First-principles data

formula	space group	system	functional	adsorption energy of CO by HSE06+D4 [eV]
Li2 Te3 Th1 (010)	Fddd	slab: large	the study of adsorption in HSE06+D4 (starting from r²SCAN's structures)	-0.64